Relaxed structures from a DFT study of the reaction O-H* + Nb(OEt)5 → O-Nb(OEt)4* + EtOH (first ligand exchange) on α-cristobalite SiO2(101) with 4.9 single silanols per nm²

They can include metastable forms, forms that only their symmetry keeps from distorting, and reference structures, such as a clean host or a free molecule. Many lattices were held, and may come from another functional. Learned potentials proposed many of the starting structures, and made any amorphous part.

A slab (8 C, 35 H, 1 Nb, 68 O and 32 Si atoms), relaxed in r2SCAN+rVV10 with the first 40 atoms held:
144
Lattice="12.8567 0 0 -2.0524 12.6918 0 0 0 27.5" pbc="T T F"
H 7.08 2.814 6
H 3.353 5.987 6
H -0.375 9.16 6
H 8.755 12.333 6
H 1.73 0.184 6.474
H 10.859 3.357 6.474
H 7.132 6.53 6.474
H 3.405 9.703 6.474
O 5.86 1.102 7.332
O 2.133 4.275 7.332
O 11.262 7.448 7.332
O 7.535 10.621 7.332
Si 6.589 2.542 7.355
Si 2.862 5.715 7.355
Si -0.866 8.888 7.355
Si 8.264 12.061 7.355
Si 2.254 0.295 7.843
O 9.267 0.518 7.773
Si 11.383 3.467 7.843
O 5.539 3.691 7.773
Si 7.656 6.64 7.843
O 1.812 6.864 7.773
Si 3.929 9.813 7.843
O 10.941 10.037 7.773
O 0 2.816 7.898
O 9.129 5.989 7.898
O 5.402 9.162 7.898
O 1.675 12.335 7.898
Si 5.232 0.017 8.345
O 2.383 1.84 8.29
Si 1.505 3.19 8.345
O 11.512 5.013 8.29
Si 10.634 6.363 8.345
O 7.785 8.186 8.29
Si 6.907 9.536 8.345
O 4.058 11.358 8.29
O 7.806 2.577 8.414
O 4.078 5.75 8.414
O 0.351 8.923 8.414
O 9.481 12.096 8.414
Si 9.109 1.721 8.848
Si 1.645 8.064 8.848
Si 10.779 11.239 8.849
O 10.409 2.679 8.865
Si 5.378 4.894 8.856
O 6.683 5.848 8.866
O 2.954 9.014 8.869
O -0.773 12.192 8.867
O 5.249 0.644 9.83
O 1.561 3.831 9.824
O 10.658 7.002 9.827
O 6.93 10.139 9.842
O 8.942 1.137 10.344
O 1.391 7.481 10.333
O 10.561 10.666 10.341
O 5.192 4.345 10.367
O 0.142 2.122 11.208
Si 4.634 0.369 11.294
Si 0.906 3.548 11.265
O 9.223 5.342 11.263
Si 10.018 6.752 11.283
O 5.496 8.5 11.326
Si 6.308 9.903 11.312
O 1.821 11.633 11.285
O -0.135 4.731 11.611
O 9.011 7.956 11.647
O 5.307 11.126 11.648
O 3.602 1.56 11.66
Si 1.936 7.629 11.847
Si 9.458 1.359 11.862
Si 5.684 4.524 11.902
Si -1.741 10.849 11.85
O 3.407 6.979 11.95
O -0.278 10.189 11.983
O 10.928 0.735 12.1
O 7.157 3.897 12.113
O 9.567 2.926 12.235
O -1.589 12.409 12.249
O 2.091 9.178 12.286
O 5.827 0.42 12.382
Si 12.479 1.09 12.35
O 2.055 3.553 12.405
Si 8.701 4.282 12.376
O 5.786 6.076 12.352
O 11.199 6.742 12.388
Si 4.898 7.428 12.389
O 7.487 9.917 12.417
Si 1.247 10.563 12.365
O 8.42 0.596 12.831
Si 3.382 2.707 12.781
O 4.656 3.704 12.847
Si -0.358 5.857 12.754
O 0.928 6.839 12.842
Si 8.83 9.091 12.795
O 10.086 10.105 12.846
Si 5.107 12.271 12.775
O -0.165 1.783 13.815
O 8.853 4.914 13.868
O 4.974 8.015 13.899
O 1.377 11.184 13.853
H 0.734 1.719 14.172
O 3.051 2.054 14.235
O -0.698 5.134 14.175
H 9.757 5.057 14.183
H 4.454 8.795 14.151
O 4.913 11.619 14.222
H 6.194 1.912 14.285
H -0.411 4.217 14.27
O 8.721 8.441 14.275
H 8.153 7.669 14.372
H 2.032 10.725 14.424
H 3.632 1.365 14.587
H 7.118 10.454 15.122
H 7.431 12.187 15.3
C 6.362 1.812 15.363
H 7.436 1.64 15.513
H 1.899 8.48 15.544
O 3.243 10.012 15.453
H 6.473 3.916 15.705
O 5.621 0.667 15.828
H 4.85 3.238 15.925
C 7.259 11.256 15.852
C 5.914 3.058 16.089
Nb 4.256 11.593 16.061
C 2.523 9.052 16.242
H 9.318 10.82 16.188
H 4.12 7.605 16.292
O 6.043 11.396 16.609
C 8.406 10.945 16.779
H 1.856 9.584 16.931
C 3.464 8.133 16.987
H 6.098 2.972 17.163
H 8.225 10.014 17.321
H 8.56 11.751 17.5
H 2.893 7.392 17.554
H 4.084 8.698 17.69
O 3.591 11.38 17.81
H 2.74 10.183 19.227
C 3.352 11.093 19.161
H 5.235 10.087 19.484
H 2.766 11.916 19.589
H 5.267 11.819 19.836
C 4.66 10.914 19.906
H 4.466 10.702 20.961
